DFT results

## CoTa2S6 (C2/m)
r2SCAN+rVV10 results
nearest neighbours (Co–S): 2.20 Å
nearest neighbours (Ta–S): 2.48 Å

## La6AsSe5 (C2/m)
r2SCAN+rVV10 results
field gradient Vzz (As): 0.16 ×10²¹ V/m²
field gradient's asymmetry (As): 0.57
quadrupole coupling size (As): 1.18 MHz
highest NQR line (As): 0.624 MHz

## Na2Mn2TiS6 (C2/m)
r²SCAN results
field gradient Vzz (Na): -0.57 ×10²¹ V/m²
field gradient's asymmetry (Na): 0.57
quadrupole coupling size (Na): 1.44 MHz
highest NQR line (Na): 0.758 MHz
field gradient Vzz (Mn): 0.63 ×10²¹ V/m²
field gradient's asymmetry (Mn): 0.62

## LaPdPtIn (R3m)
r²SCAN results
computed band gap: 0.0 eV

## CrNiB3 (Cmcm)
r²SCAN results
resistivity times mean free path along worst axis: 111 ×10⁻¹⁶ Ω m²

## SrAu (Pnma)
r²SCAN results
absorption of a small sphere in water (400 to 700 nm): 37 μm²/μm³
absorption of a small sphere in water (700 to 1350 nm): 6.5 μm²/μm³

## tristrontium uranate (P21/c)
r²SCAN results
energy of formation: -3.3 eV per atom
observed: Sr3UO6 (P21): formation enthalpy -3263.9 kJ/mol (298 K, from dissolution in 1.00 M HCl, solution calorimetry)

## NaAg2SbBr8 (P2/m)
r2SCAN+rVV10 results
states at Fermi level with spin-orbit coupling: 0.51 per eV per atom